Calculated properties

| Crystal | Symmetry | Functional | Remark | Result |
|---|---|---|---|---|
| Li₂PdAg₂ | No. 166 | rev-vdW-DF2 | - | energy relative to competing phases 38 meV/atom |
| La₂RuOs₃ | No. 166 | revTPSS | - | atomic volume 18.7 Å^3/atom |
| BeGeP₂(213) surface | No. 122 | r²SCAN | may be polar | surface energy per unit area 1.29 J/m^2 |
| Mg₄B₆O₁₂Te | No. 217 | r²SCAN | - | mass density 3.36 g/cm3; energy relative to competing phases 17 meV/atom; crystal binding energy relative to isolated atoms 6.09 eV/atom |